Calculated properties

Crystal; Space group; Theory; Mean bond length between the Ge site and its 2 nearest neighbours [angstrom]
monoclinic ordered Cs2Cd0.5Zn0.5Ge; #12; DFT-r2SCAN; 2.500
monoclinic Ge2 O4 Pt1; #14; r²SCAN+rVV10; 1.859
monoclinic Ga2 Ge1 Mn2 Y2; #12; DFT-r2SCAN; 2.277
monoclinic Ge2 H7 N1 S1; #9; r²SCAN+rVV10; 1.529